Computed values

4H-carborundum, B_Si-Mg_Si pair, both defects at cubic (k) sites of the Si sublattice, net magnetic moment 2 μB when the charge is -1 and 1 μB when it is -2 by HSE06 + one-dimensional multiphonon theory (remark: the spin is unsure; from an extrapolated curve; other routes probably dominate; such values missed their lab check badly, and real capture can be far faster) -> direct NMP hole capture cross section, 300 K, charge state -2 1.6e-15 cm², direct NMP hole capture cross section, 150 K, charge state -2 2.5e-15 cm², direct NMP hole capture cross section, 450 K, charge state -2 1.7e-15 cm², Cp (300 K, direct multiphonon capture, defect charge q = -2 before capture) 1.5e-08 cm³/s, apparent activation energy Eσ for hole capture at charge -2, from the cross-section near 300 K 0.00 eV